Within r2SCAN, a 2D sheet of GaInSe2 (biaxially strained in plane by -0.75%) (remark: doubtful) is found to have a CBM depth below vacuum of 4.26 eV. Within PBE+D3(BJ), W3TaS6Se2 (Imm2) is found to have a crystallographic density Dx of 8.187 g/cc, a nearest-neighbor distance averaged over all atoms of 2.436 Å, a lattice parameter a of 3.226 Å, a b of 24.39 Å, a length of lattice vector c of 5.583 Å and an average distance from the Ta site to its 6 nearest neighbors of 2.446 Å. Al2LuLaO6 (Pmma, orthorhombic) (Pmma-type order, 33% pairs of dissimilar atoms) was studied in vdW-DF-C09 (remark: doubtful: it includes the strain energy of another functional's geometry), where its configurational energy (Imm2 ordering taken as zero) equals 5.978 meV atom⁻¹. Cd6SSe5 (P3m1) was studied in PET-MAD-S 1.6 (machine-learned potential), where its ΔEf equals -0.77 eV per atom. tin tetrachloride (P2/c, monoclinic) was studied in rVV10, where its effective mass of electrons equals 0.59 m_0. Within PBE, Y2La2N3F3 (Pm, monoclinic) (uniaxial [001] strain of +1.6%) is found to have a volume per atom of 17.4 A^3/atom. lithium scandate (P4_12_12, tetragonal) was studied in rigid-ion Morse (force field), where its c44 equals 19.88 GPa and its νH equals 0.398. Within PET-OMat-S (machine-learned potential), VCoSi4 (R-3m, rhombohedral) is found to have a lowest optical-branch frequency at the BZ center (negative for an imaginary mode) of 108.2 cm^-1. CrDy3BeS7 (P6_3, hexagonal) was studied in PBE, where its lattice parameter a equals 9.561 Å and its length of lattice vector c equals 6.019 Å. Within RPBE, SbAlPAs (P3m1) (remark: doubtful: it relaxed to a cell whose proportions differ from the given one's by over 8%; without LO-TO splitting) is found to have a maximum zone-center phonon frequency (no LO-TO splitting) of 471 cm^-1. Within PBE, Sr2Pt5Cd5 (P-6m2) is found to have a crystallographic density Dx of 10.90 g/cc, a nearest-neighbor distance averaged over all atoms of 2.882 Å, a lattice parameter a of 5.703 Å, a length of lattice vector c of 9.264 Å and an avg. 1NN shell distance (Pt site) of 2.822 Å. Within PBEsol, GeSiC (Imm2, orthorhombic) (biaxial ε∥ = -2%, (001) plane) is found to have an average DOS within approximately ±0.2 eV of the Fermi level of 0.168 states/eV per atom, an elastic strain energy of 6.371 meV atom⁻¹ and a mean in-plane stress σ∥ (positive = tensile) of -3.773 GPa.